DFT results

| formula | space group | functional | result | lab value |
|---|---|---|---|---|
| hexagonal indium nitride | - | r²SCAN | compression modulus 140 GPa | bulk modulus = 140 GPa (wurtzite, X-ray) |
| orthorhombic Sr3PuN4 (strontium plutonium nitride) | Fmm2, orthorhombic | r²SCAN | computed bandgap 0.12 eV | - |